Simulation summary

Compound & Space group & Method & ρλ product along the least favorable axis [×10⁻¹⁶ Ω m²] \\
\hline
BiLa₄Te₃ & No. 65 & r²SCAN+rVV10 & 19.9 \\